DFT results

SevenNet-0+D3(BJ) (machine-learned potential) predicts that Al2PSb (P3m1) has a highest zone-centre vibration of the computed cell of 412.3 cm⁻¹.

DFT (PBEsol) gives a Cu-on-Cd substitution (Cu_Cd) in ordered Cd0.25Zn0.75O (No. 6) (1 in 4) a lattice constant a of 5.333 Å, a lattice constant b of 3.258 Å, a lattice constant c of 5.754 Å, a mean distance from the doped site to its 4 nearest neighbours of 1.967 Å and a change in volume per atom of -2.170 %.

DFT (PBEsol) gives the (100) surface of In2GaAs3 (I-4m2) (8.4 Å film) a mean distance to the nearest neighbour of 2.539 Å, a distance between the film's outermost nuclei of 6.925 Å and a shortest distance between two atoms of 2.435 Å.

r2SCAN+rVV10 predicts that a (110)-oriented ordered Ge0.5Si0.5O2 surface (No. 109) (8.6 Å film) has a surface energy of 1.47 J/m2.

DFT (PBE) gives HfTi2VO8 (No. 8) a net magnetic moment of 0.08 μB/atom.

DFT (PBEsol) predicts that AlGa2BNP3 (Pm) has a bulk modulus of 116 GPa.

PBE+D3(BJ) gives ordered GaSe0.75S0.25 (No. 156) (under -2.4% of biaxial strain in the (0001) plane) a lattice constant a of 3.639 Å and a lattice constant c of 16.01 Å.

DFT (r2SCAN) predicts that MgBeO2 (No. 156) (remark: doubtful: it includes the strain energy of another functional's geometry) has a formation energy of -2.78 eV/atom.

MS2 predicts that a Cl-on-C substitution (Cl_C) in Hf2TiCN2 (No. 156) (1 in 4) has a density of states within about 0.4 eV of the Fermi level of 0.328 states/eV per atom.

When bulk PbSe (rocksalt, Fm-3m) is measured, the smallest direct gap is 0.29 eV (300 K, direct). HSE03 predicts that the (001) surface of rock-salt PbSe (Fm-3m) (12.2 Å film) has a calculated smallest direct gap of 1.199 eV.

DFT (PBEsol) predicts that a (100)-oriented C38-type MnAlGe surface (9.6 Å film) has a work function of 4.63 eV.

DFT (PBEsol) predicts that a neutral vacant Cd site (Va_Cd) in hexagonal CdTe (36-atom cell, Te-rich) has a formation energy of 1.72 eV.

DFT (PBEsol) predicts that B3C6PN2 (No. 1) has a mean distance from P to its 4 nearest neighbours of 1.796 Å.

r2SCAN+D3(BJ) predicts that ordered Sb2S0.5Se1.5Te (No. 8) has a lattice constant a of 19.73 Å, a lattice constant b of 4.088 Å, a lattice constant c of 7.080 Å, a density of 5.926 g/cm³, a mean distance to the nearest neighbour of 2.841 Å and a β of the conventional cell of 97.00 °.

DFT (PBE) predicts that Zr substituting for Ta in TaTi3Si4 (Pmmm) (1 in 4) has a lattice constant a of 3.635 Å, a lattice constant b of 4.380 Å, a lattice constant c of 7.592 Å, a mean distance from the doped site to its 12 nearest neighbours of 2.853 Å and a change in volume per atom of 0.846 %.

DFT (r2SCAN) predicts that Cu substituting for Ni in Sr2NiMoO6 (I4/m) (1 in 4) has a net spin moment of the cell of 7 μB and a largest spin moment on one atom of 1.661 μB.